ωB97M-V without VV10//ωB97X-D3(BJ) predicts that gaseous PbI3 (name: lead triiodide) has a dipole moment of 1.58 D.
rev-vdW-DF2 gives gaseous C11H23ClGeN2 (SMILES CC(C)[N]1C(C(C)(C)C)=[N+](C(C)C)[Ge-]1[Cl]) (from the crystal with space group C2/c, 4 formula units per primitive cell, an ordered model of a disordered crystal) a dipole moment of 5.33 D, a mean Ge-Cl bond length of 2.282 Å and a mean Ge-N bond length of 2.033 Å.
ωB97M-V without VV10//ωB97X-D3(BJ) gives gaseous GeH2(CO) (name: carbonyldihydridogermanium) a dipole moment of 0.95 D.
PBE0-D3(BJ) predicts that gaseous InF(OH)2 has a dipole moment of 0.11 D, a HOMO energy of -9.16 eV, a calculated HOMO-LUMO gap of 6.73 eV, a zero-point energy of 73.7 kJ/mol, a standard entropy at 298 K of 331 J/(mol K) and a harmonic wavenumber of the strongest infrared band of 312 cm-1.